Calculated properties

1. O2 on an a-Si3N4 slab with 4.3 F and 4.3 NH groups per nm², molecular adsorption, coverage 0.86 nm⁻²: HSE06-D3//r2SCAN+rVV10 (remark: not checked against measurements; one small patch, and a learned potential made the glass; the surface is metastable, as it has a lower form; at best metastable, as a reacted form is lower in r2SCAN+rVV10) adsorption energy (negative if bound) -0.16 eV